Task: estimate the RPBE//r2SCAN+rVV10 result for the ligand transfer F* + TiCl4 → Cl* + TiFCl3, which hands Cl to a top Al atom (originally bonded to 5 F) on (11-20)-oriented α-AlF3 (1.39 nm² surface cell) (remark: not checked against measurements; a ligand has nearly transferred in the adsorbed state).
Answer: adsorption energy E_ads prior to reaction, with negative values for exothermic adsorption -0.24 eV

Task: estimate the rev-vdW-DF2 result for CH3NC(CH3)(O)O(a) → CH3C(O)O(a) + CH3N(a) on the copper (111) surface.
Answer: length of the breaking N-C bond in the transition state 1.97 angstrom, modulus of the imaginary harmonic frequency of the transition structure on a rigid slab 395 cm⁻¹, net QTAIM charge on the adsorbate in the transition state -1.35 e and ZPVE correction to the forward barrier height -0.05 eV

Q: What does HSE06 ΔSCF on r2SCAN+rVV10 geometries give for a C atom (bonded to H and 2 C; one of 4 alike) of intact adsorbed MgCp2 on amorphous HfO2 surface at a coverage of 6.7 OH per nm² (adsorption density 0.84 nm⁻²) (remark: not checked against measurements; one small patch, and a learned potential made the glass; partly dissociated, with a bond stretched by over 18%)?
A: The shift in carbon 1s binding energy from that of carbon bonded to H, 2 C and Mg in gaseous bis(cyclopentadienyl)magnesium is -2.24 eV.

Q: What does r2SCAN+rVV10//rev-vdW-DF2 give for the reaction Ru(dmbd)(CO)3(g) + 17/2 O2(g) → Ru(s) + 6 CO2(g) + 3 CO(g) + 5 H2O(g) (dmbd: 2,3-dimethylbutadiene) (remark: this method missed its lab check, putting depositions too far uphill)?
A: The reaction energy without zero-point or thermal corrections is -31.72 eV, the thermodynamic driving force as ΔG of reaction at 200 °C, each gas at 1 bar is -34.56 eV, the thermodynamic driving force as ΔG of reaction at 300 °C, each gas at 1 bar is -35.16 eV and the thermodynamic driving force as ΔG of reaction at 400 °C, each gas at 1 bar is -35.75 eV.